## Ni2B (nickel boride) in #194, on the lattice of Pt2B
HSE06 results
lowest zone-center optical phonon frequency (negative if imaginary): -60.01 cm^-1

## ordered AlP0.5As0.5 in #156, on the lattice of Ga2PAs
HSE06 results
lowest zone-center optical phonon frequency (negative if imaginary): 50.54 cm^-1

## CaSiN2 in I-42d
PET-MAD-S 1.6 (machine-learned potential) results
lowest zone-center optical phonon frequency (negative if imaginary): 146.0 cm^-1

## AlNaAsH in #186, on the lattice of NaAlPH
r2SCAN results
lowest zone-center optical phonon frequency (negative if imaginary): 67.06 cm^-1

## alpha-SnS, -2% biaxial strain in the (100) plane
PBEsol results
remark: doubtful: it relaxed to a cell whose proportions differ from the given one's by over 8%
lowest zone-center optical phonon frequency (negative if imaginary): 33.37 cm^-1

## ordered YP0.5Sb0.5 in #123
PBEsol results
lowest zone-center optical phonon frequency (negative if imaginary): 77.78 cm^-1

## SrMg2H6 (strontium magnesium hydride) in #162, -2.25% biaxial strain in the (11-20) plane, other dimensions held
optPBE-vdW results
lowest zone-center optical phonon frequency (negative if imaginary): 86.11 cm^-1

## Ca2LaTaO6 (calcium lanthanum tantalum oxide) in #148, at 5 GPa
r2SCAN results
lowest zone-center optical phonon frequency (negative if imaginary): 109.6 cm^-1
average ε∞: 4.088
polarization-averaged long-wavelength refractive index: 2.022
optical birefringence (extraordinary minus ordinary): -0.020

## SrY2F8 (strontium yttrium fluoride) in #12, -0.5% uniaxial strain along [001]
r2SCAN results
lowest zone-center optical phonon frequency (negative if imaginary): 22.49 cm^-1
average ε∞: 2.413
polarization-averaged long-wavelength refractive index: 1.554

## TaNb2Sb3 (tantalum niobium antimonide) in #109
r2SCAN results
lowest zone-center optical phonon frequency (negative if imaginary): 42.42 cm^-1

## Sr-Pt-Co compound Sr2PtCo3 in #166
MACE-MPA-0 (machine-learned potential) results
lowest zone-center optical phonon frequency (negative if imaginary): 46.25 cm^-1

## ordered SrMg0.5Zn0.5 in #123, +3.38% shear strain between [100] and [001]
r2SCAN results
lowest zone-center optical phonon frequency (negative if imaginary): 77.50 cm^-1

## YNaSeTe in #24
r2SCAN results
remark: doubtful: it relaxed to a cell whose proportions differ from the given one's by over 8%
lowest zone-center optical phonon frequency (negative if imaginary): 57.77 cm^-1
average ε∞: 5.003
polarization-averaged long-wavelength refractive index: 2.237

## Y2Si3Al3 in #47
MACE-MPA-0 (machine-learned potential) results
lowest zone-center optical phonon frequency (negative if imaginary): -125.5 cm^-1

## PdSbAs in #31, +1.6% biaxial strain in the (001) plane
HISS results
lowest zone-center optical phonon frequency (negative if imaginary): 85.47 cm^-1

## Co7Cu in Fm-3m
EAM (force field) results
lowest zone-center optical phonon frequency (negative if imaginary): 126.5 cm^-1

## α-PbO in #129, +1.5% uniaxial strain along [001]
rev-vdW-DF2 results
lowest zone-center optical phonon frequency (negative if imaginary): 81.24 cm^-1
isotropic average of the lattice thermal conductivity tensor at 300 K: 6.955 W/(m K)
phonon thermal conductivity perpendicular to the c-axis at 300 K: 9.804 W/(m K)
κL,c(300 K): 1.258 W/(m K)
directionally averaged lattice thermal conductivity at 300 K without isotope scattering: 6.963 W/(m K)
measured: unstrained PbO (phase not stated): thermal conductivity 2.77 W/(m K) (ceramic, 310.9 K, bulk density 7.98 g/cm3), thermal conductivity 2.77 W/(m K) (ceramic, 311 K, bulk density 7.98 g/cm3, not fully dense), thermal conductivity 2.9 W/(m K) (polycrystal, 311 K)

## Sr-Pt-Zn-Mg compound SrPt2ZnMg in #119
PBEsol results
lowest zone-center optical phonon frequency (negative if imaginary): 81.43 cm^-1
phonon-induced electrical resistivity parallel to the basal plane at 300 K: 14.15 uOhm cm
phonon-limited resistivity along the c axis at 300 K: 7.562 uOhm cm
electron-phonon interaction constant lambda: 0.226
electron MFP at 300 K: 14.98 nm

## Sc2ZrZn in P4/mmm
rev-vdW-DF2 results
lowest zone-center optical phonon frequency (negative if imaginary): 103.6 cm^-1

## AgCuAl2S4 (silver copper aluminum sulfide) in #121
LDA results
lowest zone-center optical phonon frequency (negative if imaginary): 71.83 cm^-1

## SrPb5Te6 in C2/m, at 3 GPa
r2SCAN results
lowest zone-center optical phonon frequency (negative if imaginary): 37.13 cm^-1
average ε∞: 17.86
polarization-averaged long-wavelength refractive index: 4.226

## Ni-Ti compound NiTi in #11, +1% uniaxial strain along [100]
HSE06 results
lowest zone-center optical phonon frequency (negative if imaginary): 157.8 cm^-1

## Mn2HfGeN4 in Cm
PBEsol results
remark: not the ground state
lowest zone-center optical phonon frequency (negative if imaginary): -161.0 cm^-1

## TaIrRhAl in I-4m2
PET-OMAD-S (machine-learned potential) results
lowest zone-center optical phonon frequency (negative if imaginary): 125.4 cm^-1